| Formula | Symmetry | System | Theory | Total magnetic moment per atom [μ_B/atom] | experiment |
|---|---|---|---|---|---|
| Co (cobalt) | P63/mmc | FM | PBEsol on rescaled RPBE geometries | 1.56 | Co (hexagonal): saturation moment per atom 1.715 μB (saturation moment at 0 K) |